Calculated properties

SevenNet-0 (machine-learned potential) gives orthorhombic W$_2$MoSi$_6$ (Fmmm) a formation energy of -0.47 eV/atom.

DFT-LDA gives trigonal ordered AlSe$_{0.5}$S$_{0.5}$ (P3m1) a formation energy of -0.84 eV/atom.

PET-OMat-S (machine-learned potential) gives monoclinic Si$_3$Ge$_8$C (Pm) a formation energy of 0.20 eV/atom.

MACE-MPA-0 (machine-learned potential) gives orthorhombic Ga$_3$RuC$_4$ (Immm) a formation energy of 0.68 eV/atom.

TPSS predicts that orthorhombic NbW$_2$MoS$_8$ (Pmm2) (remark: doubtful: it includes the strain energy of another functional's geometry) has a formation energy of -0.85 eV/atom.

PBE+U predicts that monoclinic K$_4$Eu$_2$SnBi$_4$ (Cm) has a formation energy of -0.52 eV/atom.

DFT (PBE) gives tetragonal Tb$_4$Co$_3$Ga$_{16}$ (P4/mmm) a formation energy of -0.51 eV/atom.

MACE-MPA-0 (machine-learned potential) gives rhombohedral CoAl$_2$B$_6$ (R$\bar{3}$m) (remark: not the ground state) a formation energy of 0.01 eV/atom.

DFT (PBEsol) predicts that SnGe2SiO8 (C2) has a formation energy of -1.91 eV/atom.

MS2 predicts that trigonal HfZr$_2$Ti$_3$N$_6$ (P3m1) (remark: doubtful: it includes the strain energy of another functional's geometry) has a formation energy of -1.81 eV/atom.

SevenNet-l3i5 (machine-learned potential) predicts that a 2D sheet of SrBiTe$_2$F has a formation energy of -1.58 eV/atom.

PET-OMat-S (machine-learned potential) predicts that rhombohedral Si$_2$CGe (R3m) has a formation energy of 0.34 eV/atom.